Calculated properties

As6 Bi1 Ga6 In2 P1 in Pm was studied in r²SCAN, where its mean P–neighbor distance (4 nearest neighbors) equals 2.492 Å and its mean Bi–neighbor distance (4 nearest neighbors) equals 2.734 Å. InGa4P4Sb in Cm was studied in r²SCAN, where its mean P–neighbor distance (4 nearest neighbors) equals 2.425 Å. Within r²SCAN, As2 In6 N1 P3 in Cm is found to have a mean P–neighbor distance (4 nearest neighbors) of 2.566 Å. Within HSE06, Cs2H4AsPO8 in C2 is found to have a mean P–neighbor distance (4 nearest neighbors) of 1.542 Å and a mean As–neighbor distance (4 nearest neighbors) of 1.699 Å.